When tetragonal Br1 Ca2 Cr1 O3 [P4/nmm] is calculated with r2SCAN+D3(BJ) (remark: not the ground state), the net spin moment is 0.43 Bohr magnetons per atom.
We ran HSE06 on LiVBr4 [P2/m] (spins 120° spiral) and found that its net spin moment is 0.00 Bohr magnetons per atom.
When monoclinic Fe1 Nb2 S6 [Cm] (Cm atomic arrangement with 56% mixed pairs) is calculated with HSE06+D3(BJ), the net spin moment is 0.05 Bohr magnetons per atom.
When delta-Gd6UO12 is calculated with N12, the net spin moment is 2.21 Bohr magnetons per atom.
We ran r²SCAN on Ni5CuP [P4/mmm] (on the lattice of Pt5CuP) and found that its net spin moment is 0.23 Bohr magnetons per atom.
When orthorhombic Mn5 Pt1 [Cmmm] is calculated with r²SCAN, the net spin moment is 0.00 Bohr magnetons per atom.
When Ti2Ag3 [P4/nmm] is calculated with SCAN+rVV10, the net spin moment is 0.14 Bohr magnetons per atom.
When monoclinic Li1 O6 Os1 Sc2 [P2_1/c] (under biaxial strain of +0.5% in the (001) plane) is calculated with PBEsol, the net spin moment is 0.30 Bohr magnetons per atom.
We ran HISS on orthorhombic C2 Fe3 [Cmcm] (remark: doubtful: it relaxed to a cell whose proportions differ from the given one's by over 8%) and found that its net spin moment is 1.60 Bohr magnetons per atom.
We ran r²SCAN on monoclinic Ca1 Ir2 O6 Sr1 [C2/m] and found that its net spin moment is 0.19 Bohr magnetons per atom.
When hexagonal Hf3 Mn1 Sc3 Se1 Te1 [P-6] (ferromagnetic) is calculated with BEEF-vdW, the net spin moment is 0.13 Bohr magnetons per atom.
When cubic Ga1 Ni1 Pd1 Rh1 [F-43m] (under biaxial strain of +2% in the (001) plane) is calculated with TM, the net spin moment is 0.25 Bohr magnetons per atom.